Simulation summary

Ga2Cu2SeTe3 (space group C2); DFT (r2SCAN); lowest optical phonon at the zone centre (negative if imaginary) 60.79 cm⁻¹
Al4AgZnAu4Sr2 (space group C2/m), at 2 GPa; DFT-PBEsol; lowest optical phonon at the zone centre (negative if imaginary) 43.54 cm⁻¹
intermetallic YAl2Ga2 (space group I4/mmm); MACE-MPA-0 (machine-learned potential); lowest optical phonon at the zone centre (negative if imaginary) 27.04 cm⁻¹
intermetallic Mg4RhAg (space group P4/mmm); hybrid DFT (HSE06); lowest optical phonon at the zone centre (negative if imaginary) 63.17 cm⁻¹
K3O4F (space group I4/mmm); DFT (r2SCAN); lowest optical phonon at the zone centre (negative if imaginary) 44.35 cm⁻¹
intermetallic TiNbNi2Zn2 (space group P-3m1); PET-OMAD-S (machine-learned potential); lowest optical phonon at the zone centre (negative if imaginary) 92.31 cm⁻¹
cadmium zinc selenide (Cd6ZnSe7) (space group R3m); DFT-PBEsol; lowest optical phonon at the zone centre (negative if imaginary) 19.15 cm⁻¹
In2CuAsSe2 (space group I-4m2), +3% biaxial strain in the (001) plane; DFT-PBEsol; lowest optical phonon at the zone centre (negative if imaginary) 36.39 cm⁻¹